Simulation summary

zinc-blende aluminum antimonide (110) on orthorhombic BaCu2Se2(001) was studied in r2SCAN+rVV10, where its work of separation per unit area equals 1.00 J m-2, its shortest nearest-neighbour distance across the interface equals 2.44 Å and its interface dipole equals -0.371 eV.
cubic manganese selenide (100)/cubic magnesium selenide (100) was studied in r2SCAN+rVV10 with HSE06 band edges, where its barrier height for holes going from MnSe to MgSe equals 0.902 eV and its barrier height for electrons going from MgSe to MnSe equals 0.563 eV.
cubic aluminum arsenide (110)/monoclinic barium dititanate (10-1) was studied in r2SCAN+rVV10 with HSE06 band edges, where its barrier height for holes going from AlAs to BaTi2O5 equals 2.75 eV and its barrier height for electrons going from BaTi2O5 to AlAs equals 1.16 eV.
Within HSE06+SOC, Si0.09375Ge0.90625/GaAs0.75Sb0.25 on In0.125Ga0.875As(110) is found to have a barrier height for holes going from Si0.09375Ge0.90625 to GaAs0.75Sb0.25 of 0.240 eV, a theoretical bandgap of Si0.09375Ge0.90625 of 0.564 eV and a theoretical bandgap of GaAs0.75Sb0.25 of 0.928 eV.
Within r2SCAN+rVV10, cubic yttrium hexaboride (110) on cubic boron arsenide (110) (remark: this method failed a lab check: work of separation) is found to have a work of separation per unit area of 1.87 J m-2.
Within r2SCAN+rVV10 with HSE06 band edges, cubic calcium sulfide (100)/cubic barium stannate (100) is found to have a barrier height for holes going from CaS to BaSnO3 of 1.60 eV and a barrier height for electrons going from BaSnO3 to CaS of 2.41 eV.
Within r2SCAN+rVV10, Pnma SrH2(011) on R-3m Cs2O(10-14) is found to have a work of separation per unit area of 0.598 J m-2, a shortest nearest-neighbour distance across the interface of 2.30 Å and an interface dipole of 1.99 eV.
rock-salt lithium fluoride (100)/cubic carbon(100) was studied in r2SCAN+rVV10 with HSE06 band edges, where its barrier height for holes going from LiF to C equals -2.24 eV.
trigonal MgO2H2(0001)/hexagonal beryllium oxide (0001)A was studied in r2SCAN+rVV10 with HSE06 band edges, where its barrier height for holes going from MgO2H2 to BeO equals 0.395 eV and its barrier height for electrons going from BeO to MgO2H2 equals -2.66 eV.
Within r2SCAN+rVV10 with HSE06 band edges, Fm-3m TiN(100) on P-3m1 MgO2H2(0001) (remark: this method failed a lab check: a barrier's change between two metals on one substrate) is found to have a Schottky barrier to the conduction band of 2.47 eV and a Schottky barrier to the valence band of 4.08 eV.
Within r2SCAN+rVV10 with HSE06 band edges, hexagonal thulium(0001) on hexagonal aluminum nitride (10-10), lattice match 3 (remark: this method failed a lab check: a barrier's change between two metals on one substrate; 4f levels left out) is found to have a Schottky barrier to the conduction band of 2.09 eV and a Schottky barrier to the valence band of 3.55 eV.
Within r2SCAN+rVV10 with HSE06 band edges, the zirconium silicate (101) (zircon type)–platinum(111) interface is found to have a Schottky barrier to the conduction band of 4.11 eV.
Within r²SCAN, Ti3MnN4 (Pm-3m) is found to have a shear modulus of 181 GPa and an elastic modulus (E) of 442 GPa.
cubic Mg3NF3(100)/monoclinic gallium oxide (100) was studied in r2SCAN+rVV10 with HSE06 band edges, where its barrier height for holes going from Mg3NF3 to Ga2O3 equals 1.53 eV and its barrier height for electrons going from Ga2O3 to Mg3NF3 equals 2.85 eV.
Within r2SCAN+rVV10, fluorite calcium fluoride (111) on fluorite-type mercuric fluoride (111) is found to have a work of separation per unit area of 1.17 J m-2, a shortest nearest-neighbour distance across the interface of 2.32 Å and an interface dipole of -0.204 eV.
cubic potassium tantalate (110)/cubic cadmium sulfide (110) was studied in r2SCAN+rVV10 with HSE06 band edges, where its barrier height for holes going from KTaO3 to CdS equals -1.42 eV and its barrier height for electrons going from CdS to KTaO3 equals -0.103 eV.
Within an estimate of the branch point (r2SCAN+rVV10), HgCdS2 (I-42d) is found to have a branch-point energy relative to the valence band maximum of 1.08 eV.
Within r²SCAN, SrLiNaSiO4 (I-4) is found to have a magnetization M of 0.0 μB per atom.
Pbam Ru5Si3(010) on P4/nmm CaHI(001) was studied in r2SCAN+rVV10, where its shortest nearest-neighbour distance across the interface equals 2.81 Å and its interface dipole equals 0.823 eV.
Within r2SCAN+rVV10 with HSE06 band edges, P21/m ZrS3(001) on Ia-3 Lu2O3(110) is found to have a barrier height for holes going from ZrS3 to Lu2O3 of -0.559 eV and a barrier height for electrons going from Lu2O3 to ZrS3 of -4.31 eV.
Within r2SCAN+rVV10, Fm-3m VN(100) on Cmcm NiB(010) is found to have a work of separation per unit area of 2.57 J m-2, a shortest nearest-neighbour distance across the interface of 1.93 Å and a ΔΦ (VN relative to NiB) of -1.40 eV.
Within r²SCAN, a CoLa gate electrode on amorphous hafnium oxide (remark: a learned potential made the glass) is found to have a vacuum work function of the separated metal slab of 2.72 eV and a work per unit area to separate the interface without relaxation of 2.56 J m-2.
β-TeO3(0001)/hexagonal tungsten diselenide (0001) was studied in r2SCAN+rVV10 with HSE06 band edges, where its barrier height for holes going from TeO3 to WSe2 equals -3.19 eV and its barrier height for electrons going from WSe2 to TeO3 equals -1.46 eV.
cubic barium fluoride (111)/fluorite calcium fluoride (110), lattice match 2 was studied in r2SCAN+rVV10 with HSE06 band edges, where its barrier height for holes going from BaF2 to CaF2 equals 0.430 eV and its barrier height for electrons going from CaF2 to BaF2 equals -0.227 eV.
Within r2SCAN+rVV10, cubic TiW(100) [bcc (100)] on rhombohedral cadmium chloride (0001), lattice match 2 is found to have a shortest nearest-neighbour distance across the interface of 2.37 Å and an interface dipole of -1.23 eV.
cubic calcium telluride (100)/rhombohedral copper indium oxide (01-12) was studied in r2SCAN+rVV10 with HSE06 band edges, where its barrier height for holes going from CaTe to CuInO2 equals 0.681 eV and its barrier height for electrons going from CuInO2 to CaTe equals 1.02 eV.
Within r²SCAN, a Rh3Al gate electrode on amorphous hafnium oxide (remark: a learned potential made the glass) is found to have a vacuum work function of the separated metal slab of 4.52 eV and a work per unit area to separate the interface without relaxation of 2.17 J m-2.
WTaTiGeC2 (P6_3mc) was studied in r²SCAN, where its shear modulus equals 114 GPa and its elastic modulus (E) equals 294 GPa.
Fe2LaRaO5 (Pbam) was studied in r²SCAN, where its minimum matching area on Fe(001) within 2% lattice mismatch equals 66 Å² and its lattice mismatch strain with Fe(001) at the best simple match equals 24.5 %.
cubic sodium chloride (100) on rhombohedral neodymium aluminate (01-12) was studied in r2SCAN+rVV10, where its shortest nearest-neighbour distance across the interface equals 2.20 Å.
Within r2SCAN+rVV10, 1L-ZrS2 in contact with copper(100) is found to have an energy per unit area to separate the interface into unrelaxed slabs of 1.22 J m-2, a vertical distance between the monolayer and the surface of 2.13 Å, a WF of the contact of 4.68 eV and a change in E_vac after adding the 2D layer of 0.572 eV.
triclinic HZO(001) [baddeleyite (001)] on tetragonal platinum(II) sulfide (101) was studied in r2SCAN+rVV10, where its work of separation per unit area equals 1.28 J m-2, its shortest nearest-neighbour distance across the interface equals 2.11 Å and its interface dipole equals 0.167 eV.